DFT results

compound, theory, result
P63/mmc Ti3Al(0001) on R-3c AlF3(10-11), r2SCAN+rVV10, shortest nearest-neighbor distance across the interface 2.04 Å; interface dipole -1.79 eV
LaSe(100) grown on Y2Ti2O7(100), r2SCAN+rVV10, shortest nearest-neighbor distance across the interface 2.16 Å; interface dipole -2.58 eV
TiSi2(021) (Cmcm) grown on cubic HfO2(110), r2SCAN+rVV10, shortest nearest-neighbor distance across the interface 1.70 Å; interface dipole 2.32 eV
Cu2GeTe3(101) grown on GaS(0001), r2SCAN+rVV10, shortest nearest-neighbor distance across the interface 2.33 Å; interface dipole 0.154 eV
AlInAs2(112) [zincblende (110)] grown on SiO2(100) (P41212), r2SCAN+rVV10, shortest nearest-neighbor distance across the interface 1.73 Å
Pt3Ge2(101) grown on FeAs2(010), r2SCAN+rVV10, shortest nearest-neighbor distance across the interface 2.33 Å; interface dipole -0.0749 eV
Au(100) grown on InSb(100), r2SCAN+rVV10, shortest nearest-neighbor distance across the interface 2.70 Å; interface dipole 0.165 eV
Immm Rb2PtS2(001) on Ia-3 In2O3(100), r2SCAN+rVV10, shortest nearest-neighbor distance across the interface 2.37 Å
TiN(100) grown on SnTe(100), r2SCAN+rVV10, shortest nearest-neighbor distance across the interface 3.04 Å; interface dipole -1.06 eV
Nb2AlC(0001) grown on CaNb2O6(010), r2SCAN+rVV10, shortest nearest-neighbor distance across the interface 2.08 Å; interface dipole 0.681 eV
Sb2Te(0001) grown on Sr3GaN3(0001), r2SCAN+rVV10, shortest nearest-neighbor distance across the interface 2.84 Å; interface dipole 1.02 eV
Zn(0001) grown on InSb(110), r2SCAN+rVV10, shortest nearest-neighbor distance across the interface 2.74 Å; interface dipole -0.00784 eV
Cu3Au(111) grown on Mg4Ta2O9(0001), r2SCAN+rVV10, shortest nearest-neighbor distance across the interface 2.85 Å; interface dipole 0.865 eV
Ag(111) grown on GaP(111)B, r2SCAN+rVV10, shortest nearest-neighbor distance across the interface 2.58 Å; interface dipole -1.25 eV
Ag(100) grown on CaTe(100), r2SCAN+rVV10, shortest nearest-neighbor distance across the interface 2.99 Å; interface dipole 1.05 eV
δ-NbN(100) grown on CaSe(100), r2SCAN+rVV10, shortest nearest-neighbor distance across the interface 2.62 Å; interface dipole 0.512 eV
TiC(100) grown on Sr4As2O(001), r2SCAN+rVV10, shortest nearest-neighbor distance across the interface 2.85 Å; interface dipole 1.22 eV
Pnnm PtGe2(010) on Pna21 BeSiN2(100), r2SCAN+rVV10, shortest nearest-neighbor distance across the interface 1.88 Å; interface dipole 0.00101 eV
Sr2Nb5O9(001) grown on rhombohedral GeTe(11-20), r2SCAN+rVV10, shortest nearest-neighbor distance across the interface 3.26 Å; interface dipole -2.31 eV
CoSi2(111) grown on ScAl3N4(010) [wurtzite (11-20)], r2SCAN+rVV10, shortest nearest-neighbor distance across the interface 1.69 Å; interface dipole 2.34 eV
P-6m2 MoC(10-10) on F-43m BP(100), r2SCAN+rVV10, shortest nearest-neighbor distance across the interface 1.50 Å; interface dipole 0.505 eV
Co2FeGa(111) grown on KSmS2(0001), r2SCAN+rVV10, shortest nearest-neighbor distance across the interface 2.66 Å; interface dipole 3.93 eV
Bi(0001) grown on Ba2Bi2O5(10-1), r2SCAN+rVV10, shortest nearest-neighbor distance across the interface 2.88 Å; interface dipole 0.814 eV
Pm-3m MgAg(110) on P42/mnm MoO2(100), r2SCAN+rVV10, shortest nearest-neighbor distance across the interface 1.92 Å; contact potential difference (CPD) -2.17 eV
Al(111) grown on LiC(101), r2SCAN+rVV10, shortest nearest-neighbor distance across the interface 2.03 Å; interface dipole 1.88 eV
HfRu(110) grown on WSe2(0001), r2SCAN+rVV10, shortest nearest-neighbor distance across the interface 2.60 Å; interface dipole 0.171 eV
Ni5Ge3(100) grown on Y2SiO5(10-1), r2SCAN+rVV10, shortest nearest-neighbor distance across the interface 1.89 Å; interface dipole 0.560 eV
HfRu(111) grown on VS4(11-1), r2SCAN+rVV10, shortest nearest-neighbor distance across the interface 2.31 Å; interface dipole -1.46 eV
BaAu2P4(001) grown on La2O2S(0001), r2SCAN+rVV10, shortest nearest-neighbor distance across the interface 1.68 Å
PdTe2(0001) grown on MgBe2N2(10-11), r2SCAN+rVV10, shortest nearest-neighbor distance across the interface 2.89 Å; interface dipole 0.778 eV
RuO2(100) grown on AlTaO4(010), r2SCAN+rVV10, shortest nearest-neighbor distance across the interface 1.81 Å; interface dipole -0.0585 eV
"Cu(110) grown on rhombohedral LaAlO3(10-14), lattice match 2", r2SCAN+rVV10, shortest nearest-neighbor distance across the interface 1.90 Å; interface dipole 0.804 eV